{"compound": "2H-WSe2", "space_group": "P6_3/mmc, no. 194", "system": "Ru interstitial", "method": "HSE06 hybrid DFT", "shortest Ru–Se separation, defect charge +2 [Å]": 2.50, "shortest Ru–Se separation, defect charge +1 [Å]": 2.36, "shortest Ru–Se separation, defect charge 0 [Å]": 2.33, "shortest Ru–Se separation, defect charge -1 [Å]": 2.31, "shortest Ru–Se separation, defect charge -2 [Å]": 2.30}